DFT-r2SCAN run on hafnium zirconate (HfZrO4) [P-1, No. 2], point defect As_O, chemically ordered alloy, 2i lattice site, neighbour shell of 1 Hf, 2 Zr and 1 O with mean radius 2.20 Å finished: local moment on the As atom (charge +2, in its PAW sphere) = 0.30 μB